At the rVV10 level, a sheet of CaPb2O2Cl2 (space group C2/m) (1 layer) shows an electron effective mass of 0.43 m0.
At the DFT-PBEsol level, YSi2TaO8 (space group #119) shows an electron effective mass of 1.85 m0.
According to rVV10, a nanosheet of Na2ZrCl6 (space group #148) (4 layers) (remark: doubtful) has an electron effective mass of 2.44 m0.
According to r2SCAN+rVV10, Sn3Sb6Te11Se (space group #8) has an electron effective mass of 0.17 m0.
According to DFT (r2SCAN), Ba4Sn3TeS12 (space group #6) (remark: doubtful) has an electron effective mass of 0.47 m0.
According to DFT (r2SCAN), Li2PbF6 (space group P-31m) has an electron effective mass of 0.91 m0.
According to TASK, In3GaTeSeS2 (space group Pm) has an electron effective mass of 0.37 m0.
At the DFT (r2SCAN) level, Ba2SrLu2O5Te (space group #139) shows an electron effective mass of 0.48 m0.
According to hybrid DFT (HSE06), La2PbSnO6 (space group #146) has an electron effective mass of 1.32 m0.
At the DFT (r2SCAN) level, Y4Cu3AgSe8 (space group #156) (remark: doubtful) shows an electron effective mass of 0.80 m0.
According to r2SCAN+D3(BJ), a nanosheet of SnPt2O6 (space group #12) (2 layers) (remark: doubtful) has an electron effective mass of 1.08 m0.
At the DFT (LDA) level, ordered Zn0.5Cd0.5Se2 (space group #14) shows an electron effective mass of 0.26 m0.
At the mBEEF level, B8P2As2BiSb3 (space group #6) (remark: doubtful) shows an electron effective mass of 0.32 m0.
According to DFT (r2SCAN), LaInZnSe3 (space group #11) has an electron effective mass of 0.30 m0.
At the MVS level, CdPb3SSeTe2 (space group #69) shows an electron effective mass of 0.24 m0.
According to DFT (r2SCAN), Ca4Cu2S3O3 (space group #5) (remark: doubtful: the gap is so narrow that the bands may be inverted) has an electron effective mass of 0.46 m0.
At the DFT (r2SCAN) level, ordered In0.6Al0.4P0.2As0.8 (space group #44) shows an electron effective mass of 0.08 m0.
At the DFT (r2SCAN) level, ordered PbS0.5Se0.5 (space group #31) shows an electron effective mass of 0.17 m0.
According to DFT (r2SCAN), YAsO4 (space group #180) has an electron effective mass of 0.65 m0.
At the DFT (r2SCAN) level, AgZnAlTe3 (space group #1) shows an electron effective mass of 0.14 m0.
At the r2SCAN+D3(BJ) level, ordered In1.5Ga0.5Te5 (space group #8) shows an electron effective mass of 0.25 m0.
At the sX-LDA level, BaSeAsPO8 (space group Cm) shows an electron effective mass of 0.81 m0.
According to r2SCAN+rVV10, Cs2CuAuBr6 (space group #139) has an electron effective mass of 0.55 m0.
At the DFT (r2SCAN) level, a nanosheet of InSb3S6 (space group #36) (2 layers) shows an electron effective mass of 0.32 m0.
At the r2SCAN+rVV10 level, a nanosheet of CaTlI3 (space group #11) (1 layer) shows an electron effective mass of 1.09 m0.
According to DFT (LDA), ZrBrCl (space group P21/m) (remark: doubtful: the gap is so narrow that the bands may be inverted) has an electron effective mass of 0.61 m0.
According to HSE12s, Rb5H3Cl2 (space group #12) has an electron effective mass of 0.69 m0.
According to vdW-DF2, a nanosheet of HfTeSe4 (space group #10) (4 layers) has an electron effective mass of 0.16 m0.
At the r2SCAN+D3(BJ) level, a nanosheet of ordered W0.5Mo0.5S1.5Se0.5 (space group #31) (2 layers) shows an electron effective mass of 0.40 m0.
According to HSE12, ordered Ba0.5Sr0.25Ca0.25O (space group #123) has an electron effective mass of 0.51 m0.
At the DFT (r2SCAN) level, In2Al2BAs5 (space group #8) shows an electron effective mass of 0.33 m0.
At the DFT (r2SCAN) level, La4SnPbO10 (space group #10) shows an electron effective mass of 0.47 m0.